rhombohedral Co₂NiIrAl₄ in R3̄m
functional: DFT (r2SCAN)
field gradient Vzz (Co): 0.10 ×10²¹ V/m²
field gradient's asymmetry (Co): 0.01
quadrupole coupling size (Co): 1.00 MHz
highest NQR line (Co): 0.215 MHz
field gradient Vzz (Ni): -1.58 ×10²¹ V/m²
field gradient's asymmetry (Ni): 0.45

tetragonal TaNb₂Ru in P4/mmm
functional: DFT (r2SCAN)
mean Bader basin volume (Ta): 17.7 Å³
mean Bader basin volume (Nb): 15.2 Å³
mean Bader basin volume (Ru): 19.4 Å³

tetragonal KTlBr₂ in P4/mmm
functional: r²SCAN+rVV10
energy above hull: 14 meV/atom
cohesive energy: 3.01 eV/atom
density: 4.72 g/cm³
formation energy with spin-orbit coupling: -1.410 eV/atom

cubic Zr₆AuBi in Pm3̄
functional: DFT (r2SCAN)
electrons per atom (filled shells, Bi 6p): 3.5
band centre from the Fermi level (filled shells, Bi 6p): -3.94 eV

Sr2Ga2Ge in C2/m
functional: DFT (r2SCAN)
reflectance (450 nm): 44 %
reflectance (550 nm): 47 %
reflectance (633 nm): 48 %
reflectance (650 nm): 48 %

triclinic C₁₇H₁₅NO₃ in P1̄
functional: r²SCAN+rVV10
nearest neighbours (H–O): 1.03 Å
nearest neighbours (C–H): 1.08 Å
nearest neighbours (C–O): 1.22 Å
nearest neighbours (O–N): 1.31 Å
nearest neighbours (C–N): 1.34 Å
nearest neighbours (C–C): 1.37 Å

orthorhombic K₂NpF₆ in Immm
functional: DFT (r2SCAN)
magnetisation: 0.23 T

KCuAsO4 in I-4
functional: r²SCAN+U
magnetisation: 0.10 T

tetragonal LaMgZnGe₂ in I4̄m2
functional: DFT (r2SCAN)
wavelength (dip in reflectance): 440 nm
reflectance (dip in reflectance): 49 %

monoclinic CuMg₂Nb₂O₈ in C2/c
functional: r²SCAN shifted to the HSE06 gap
onset of direct absorption at 1 per μm: 3.38 eV
computed onset above band gap: 0.04 eV
onset of direct absorption at 10 per μm: 5.19 eV
direct absorption at 589 nm: 0.00 per μm
efficiency of an ideal solar cell 0.5 μm thick by direct absorption: 1.5 %

rhombohedral Th₂RuSe in R3̄m
functional: r²SCAN+rVV10
reflectance (450 nm): 39 %
reflectance (550 nm): 45 %
reflectance (633 nm): 47 %
reflectance (650 nm): 47 %

TaMnB4 in P6/mmm
functional: DFT (r2SCAN)
field gradient Vzz (Ta): 10.9 ×10²¹ V/m²
field gradient's asymmetry (Ta): 0.00
quadrupole coupling size (Ta): 832 MHz
highest NQR line (Ta): 178 MHz
field gradient Vzz (Mn): 2.02 ×10²¹ V/m²
field gradient's asymmetry (Mn): 0.00

Ti5In in P-62m
functional: DFT (r2SCAN)
magnetisation: 0.006 T
spin polarisation at Fermi level: 9 %

tetragonal MgPt₅P in P4/mmm
functional: DFT (r2SCAN)
mean Bader basin volume (Mg): 5.0 Å³
mean Bader basin volume (Pt): 18.1 Å³
mean Bader basin volume (P): 10.8 Å³

monoclinic Sr₂Pd₆In in C2/m
functional: DFT (r2SCAN)
field gradient Vzz (Sr): 1.87 ×10²¹ V/m²
field gradient's asymmetry (Sr): 0.29
quadrupole coupling size (Sr): 13.8 MHz
highest NQR line (Sr): 2.28 MHz
field gradient Vzz (In): -14.0 ×10²¹ V/m²
field gradient's asymmetry (In): 0.09

Fe4Te3Se in Imm2
functional: r²SCAN+rVV10
states at Fermi level with spin-orbit coupling: 0.13 per eV per atom